Calculated properties

## 5-layer stack of BN in Ab Bc Cb Ba Ab stacking, sites labeled bottom to top, uppercase for anions and lowercase for cations
r²SCAN+rVV10 results
vdW gap d_vdW between layers 1 and 2 from the bottom (atomic plane to atomic plane): 3.278 angstrom
vdW gap d_vdW between layers 2 and 3 from the bottom (atomic plane to atomic plane): 3.272 angstrom
vdW gap d_vdW between layers 3 and 4 from the bottom (atomic plane to atomic plane): 3.262 angstrom
vdW gap d_vdW between layers 4 and 5 from the bottom (atomic plane to atomic plane): 3.288 angstrom

## a 5-layer stack of WS2 in AbA BcB CbC BaB AcA stacking, sites lettered from the bottom, anions in capitals
rev-vdW-DF2 results
remark: not checked against measurements
vdW gap d_vdW between layers 1 and 2 from the bottom (atomic plane to atomic plane): 3.051 angstrom
vdW gap d_vdW between layers 2 and 3 from the bottom (atomic plane to atomic plane): 3.055 angstrom
vdW gap d_vdW between layers 3 and 4 from the bottom (atomic plane to atomic plane): 3.050 angstrom
vdW gap d_vdW between layers 4 and 5 from the bottom (atomic plane to atomic plane): 3.051 angstrom

## 4-layer MoS2 with AbA BcB CaC BcB stacking, sites labeled bottom to top, uppercase for anions and lowercase for cations
rev-vdW-DF2 results
remark: not checked against measurements
vdW gap d_vdW between layers 1 and 2 from the bottom (atomic plane to atomic plane): 3.018 angstrom
vdW gap d_vdW between layers 2 and 3 from the bottom (atomic plane to atomic plane): 3.017 angstrom
vdW gap d_vdW between layers 3 and 4 from the bottom (atomic plane to atomic plane): 3.018 angstrom

## a 4-layer stack of WSe2 in AbA BcB CbC BcB stacking, sites lettered from the bottom, anions in capitals
r²SCAN+rVV10 results
vdW gap d_vdW between layers 1 and 2 from the bottom (atomic plane to atomic plane): 3.274 angstrom
vdW gap d_vdW between layers 2 and 3 from the bottom (atomic plane to atomic plane): 3.256 angstrom
vdW gap d_vdW between layers 3 and 4 from the bottom (atomic plane to atomic plane): 3.259 angstrom